Hf₂ScCdN₂ (space group P6₃/mmc)
functional: DFT (LDA)
magnetic moment per atom: 0.00 μB per atom